[r²SCAN+rVV10] TaBS in P-3m1: average interband contribution to Im(ε) in the 800–2500 nm range = 20
[r²SCAN+rVV10] Ge2TeS2 in Cc: band gap pressure coefficient = -597 meV/GPa, calculated derivative of the band gap with respect to ln V = 2.91 eV, calculated volume deformation potential of the minimum direct band gap = 1.63 eV, B = 4.9 GPa
[r2SCAN] Y4Cu2AuZn in R-3m: zinc 3d occupation number per atom = 9.9, band center ε_3d − E_F of occupied Zn states = -7.26 eV
[HSE06] RhSnSbO6 in P42nm: calculated E_g^dir = 2.80 eV, calculated E_g (with SOC) = 2.65 eV, calculated lowest direct energy gap with spin–orbit effects = 2.76 eV
[r2SCAN] Ba2Cu(AsO4)2 in P-1: valence-band separation E_v1 − E_v2 within the VBM spin channel = 0.60 eV
[r2SCAN] ZrTiMn4 in C2/m: NN Mn–Mn separation = 2.45 Å, shortest Ti–Mn bond length = 2.85 Å, shortest Zr–Mn bond length = 2.92 Å
[r2SCAN] La4CuAl3O12 in Im-3m: rigidity modulus = 134 GPa, tensile modulus = 330 GPa, negative ratio of transverse to axial strain = 0.23, D_calc = 6.72 g/cm³, B = 206 GPa, universal elastic anisotropy index = 0.06
[r²SCAN+rVV10] Na3Sr2EuBiSb2 in Amm2: effective density of states for holes at room temperature = 3.3e+20 per cm³, valence-band separation E_v1 − E_v2 within the VBM spin channel = 0.00 eV, absolute energy difference between the majority- and minority-spin VBMs = 0.77 eV
[r2SCAN] Sc6Rh5Si in Cmmm: ε_1 at 633 nm = -4.2, imaginary part of the dielectric constant at a wavelength of 633 nm = 8.4
[r²SCAN+U] PbNpF6 in Fm-3m: cell volume per atom = 24.7 Å3/atom
[r2SCAN] Rb3LaF6 in C2/m: electron density-of-states effective mass = 0.56 m₀, effective conduction band density of states (300 K) = 1.1e+19 per cm³, energy separation to the next conduction band = 0.96 eV, hole effective mass = 7.6 m₀, hole DOS effective mass = 14 m₀, effective density of states for holes at room temperature = 1.4e+21 per cm³
[r2SCAN] Ruddlesden-Popper Sr2SnO4 in I4/mmm, 119Sn Mössbauer spectrum: δ_IS (Sn, rel. to CaSnO3 or SnO2) = 0.08 mm/s, quadrupole splitting (QS) at the Sn site = 0.50 mm/s, principal EFG component V_zz at the Sn site = -6.00 ×10²¹ V/m², η_Q(Sn) = 0.00